DFT results

r2SCAN+rVV10 predicts that P6$_3$/mmc Tc(0001)/C2/c Nb$_2$O$_5$(100) has a shortest distance across of 2.08 Å and an interface dipole of -0.286 eV.
r2SCAN+rVV10 predicts that Cmcm ZrTe5(010) on Amm2 La4O4Se3(100) has a shortest distance across of 3.44 Å and an interface dipole of 0.257 eV.
r2SCAN+rVV10 predicts that Fm$\bar{3}$m Au(100)/P2$_1$2$_1$2$_1$ BaSiO$_3$(001) has a shortest distance across of 2.36 Å and an interface dipole of 1.80 eV.
r2SCAN+rVV10 predicts that P$\bar{3}$1m Li$_2$ZrF$_6$(10$\bar{1}$0)/P3$_2$21 SiO$_2$(10$\bar{1}$1), fit 2 has a shortest distance across of 1.58 Å.
r2SCAN+rVV10 predicts that Im-3m Nb(110) on Pna21 BiInO3(100) has a shortest distance across of 2.03 Å and an interface dipole of -0.0388 eV.
r2SCAN+rVV10 predicts that P6/mmm YSi$_2$(10$\bar{1}$0)/Fd$\bar{3}$m CoAl$_2$O$_4$(100) has a shortest distance across of 2.18 Å and an interface dipole of -1.10 eV.
r2SCAN+rVV10 predicts that Im-3m Mo(110) on Fdd2 PdF4(010) has a shortest distance across of 2.04 Å.
r2SCAN+rVV10 gives Fm$\bar{3}$m Ag(110)/Ia$\bar{3}$ Pr$_2$O$_3$(110) a shortest distance across of 2.23 Å and an interface dipole of 2.03 eV.
r2SCAN+rVV10 gives Fm$\bar{3}$m Ca(111)/P6$_3$/mmc CaIn$_2$P$_2$(0001), fit 3 a shortest distance across of 3.18 Å and an interface dipole of -1.33 eV.
r2SCAN+rVV10 predicts that F$\bar{4}$3m NiMnSb(100)/Fdd2 Sr$_3$As$_4$(110) has a shortest distance across of 2.35 Å and an interface dipole of 0.578 eV.
r2SCAN+rVV10 gives Pnma BaBr2(101) on Fd-3m Si(111) a shortest distance across of 2.39 Å.
r2SCAN+rVV10 predicts that Pbcn CaNb$_2$O$_6$(010)/P3$_2$21 SiO$_2$(10$\bar{1}$0) has a shortest distance across of 1.65 Å.
r2SCAN+rVV10 predicts that P63mc MoN(10-10) on Pca21 Bi2MoO6(110) has a shortest distance across of 2.01 Å and an interface dipole of 0.470 eV.
r2SCAN+rVV10 gives I4/mcm W$_2$B(211)/Fm$\bar{3}$m GeTe(100) a shortest distance across of 2.14 Å and an interface dipole of 0.661 eV.
r2SCAN+rVV10 predicts that Pm-3m PbTiO3(100) on F-43m CdSe(100) has a shortest distance across of 2.18 Å.
r2SCAN+rVV10 gives Fm$\bar{3}$m HoS(100)/F$\bar{4}$3m GaAs(100), fit 2 a shortest distance across of 2.91 Å and an interface dipole of -1.96 eV.
r2SCAN+rVV10 gives Fm$\bar{3}$m BaSe(100)/Fd$\bar{3}$m Si(111) a shortest distance across of 2.45 Å.
r2SCAN+rVV10 predicts that P4/mmm PdHg(101)/Pnnm RuSb$_2$(110), fit 2 has a shortest distance across of 2.59 Å and an interface dipole of 0.290 eV.
r2SCAN+rVV10 predicts that Fm$\bar{3}$m Pt(111)/P2$_1$2$_1$2$_1$ BaSiO$_3$(001), fit 2 has a shortest distance across of 2.14 Å and an interface dipole of 2.67 eV.
r2SCAN+rVV10 gives P$\bar{3}$m1 PdTe$_2$(0001)/P3$_1$21 BaZnO$_2$(0001), fit 2 a shortest distance across of 1.98 Å and an interface dipole of 0.728 eV.
r2SCAN+rVV10 predicts that Pm$\bar{3}$m LaZn(100)/Fm$\bar{3}$m NaH(100) has a shortest distance across of 1.78 Å and an interface dipole of 2.41 eV.
r2SCAN+rVV10 gives Fm$\bar{3}$m Pd(111)/Ibam Ba$_2$ZnSb$_2$(010) a shortest distance across of 2.63 Å and an interface dipole of 2.62 eV.
r2SCAN+rVV10 gives P4/mmm MnGa(110)/P$\bar{3}$m1 CaMg$_2$Bi$_2$(0001) a shortest distance across of 2.65 Å and an interface dipole of 1.09 eV.
r2SCAN+rVV10 predicts that Pm-3m Ti3AlN(110) on R-3m RbYS2(10-14) has a shortest distance across of 2.42 Å and an interface dipole of 0.767 eV.
r2SCAN+rVV10 predicts that Fd$\bar{3}$m LaRu$_2$(111)/P$\bar{3}$m1 HfS$_2$(0001) has a shortest distance across of 2.39 Å and an interface dipole of -2.31 eV.
r2SCAN+rVV10 gives Fm-3m Cu(100) on Pa-3 MgTe2(100) a shortest distance across of 2.52 Å and an interface dipole of 0.00777 eV.
r2SCAN+rVV10 gives R3m MoS2(0001) on Fd-3m C(110), fit 3 a shortest distance across of 3.26 Å.
r2SCAN+rVV10 gives P6$_3$/mmc Be(0001)/I$\bar{4}$2d CuGaS$_2$(101) a shortest distance across of 2.09 Å and an interface dipole of 0.784 eV.
r2SCAN+rVV10 predicts that Fm-3m ThN(100) on P-3m1 Hf2N2S(01-11) has a shortest distance across of 2.37 Å and an interface dipole of -1.32 eV.
r2SCAN+rVV10 predicts that P6/mmm ZrB2(11-20) on P42/nmc ZrO2(001) has a shortest distance across of 2.01 Å and an interface dipole of -0.831 eV.
r2SCAN+rVV10 predicts that P63/mmc PtSb(10-11) on Fm-3m PbSe(100) has a shortest distance across of 2.51 Å and an interface dipole of 0.768 eV.
r2SCAN+rVV10 predicts that Fm$\bar{3}$m NbN(100)/P6$_3$/mmc GaS(0001) has a shortest distance across of 2.78 Å and an interface dipole of -0.928 eV.